Within DD-PBE0 on HSE06 geometries, the Cu_i–Al_Hf complex in monoclinic HfO2 (charge +1, spin 1/2, about C1 symmetry, nucleus: O with 1 Cu at 1.92 Å and 3 Hf at 2.12 to 2.18 Å, 1.92 Å from the atom with the most spin) is found to have an isotropic ¹⁷O hyperfine coupling a of -27.9 MHz, an axial ¹⁷O hyperfine coupling b (A∥ = a + 2b) of -14.2 MHz, a quadrupole coupling eQVzz/h of ¹⁷O of -2.76 MHz and a net spin on the atom (in its Voronoi cell) of 0.076 electrons.
Within HSE06, Cl on O's site next to Zn on Al's site in α-Al2O3 [R-3c] (charge +1, spin 1/2, about C1 symmetry, nucleus: O with 4 Al at 1.88 to 2.05 Å, 2.39 Å from the atom with the most spin) is found to have an isotropic ¹⁷O hyperfine coupling a of -28.8 MHz, an axial ¹⁷O hyperfine coupling b (A∥ = a + 2b) of -31.2 MHz, a quadrupole coupling eQVzz/h of ¹⁷O of -1.34 MHz, a field-gradient asymmetry η of 0.86, a net spin on the atom (in its Voronoi cell) of 0.180 electrons and a net s spin on the atom (in its PAW sphere) of 0.005 electrons.
Within r²SCAN on HSE06 geometries, the H_i–Al_Zr complex in monoclinic ZrO2 [P21/c] (charge +1, spin 1/2, about C1 symmetry, nucleus: O with 1 Al at 1.98 Å and 3 Zr at 2.22 to 2.70 Å, 2.47 Å from the atom with the most spin) (remark: a lower, rearranged state exists; in a test radical the isotropic part was over 25% off the all-electron value) is found to have an isotropic ¹⁷O hyperfine coupling a of -26.7 MHz and an axial ¹⁷O hyperfine coupling b (A∥ = a + 2b) of -22.9 MHz.